Compound  Symmetry  Functional  Result
HgBaCs<sub>2</sub>F<sub>6</sub>  No. 225  DFT (r2SCAN)  average volume per atom 22.3 Å³/atom
Y<sub>5</sub>GeBi<sub>4</sub>  No. 87  r2SCAN+rVV10  principal EFG component V<sub>zz</sub> at the Ge site 3.43 ×10²¹ V/m²; asymmetry parameter of the electric field gradient at Ge 0.00; Ge quadrupolar coupling magnitude 16.3 MHz; highest Ge NQR frequency 2.71 MHz; principal EFG component V<sub>zz</sub> at the Bi site 5.23 ×10²¹ V/m²; asymmetry parameter of the electric field gradient at Bi 0.07
AgSeS  P2/m  DFT (r2SCAN)  reflection dip wavelength λ<sub>dip</sub> 560 nm; reflectivity at the dip wavelength 10 %
wurtzite BeO  -  DFT (r2SCAN)  O quadrupolar coupling magnitude 0.071 MHz; highest O NQR frequency 0.021 MHz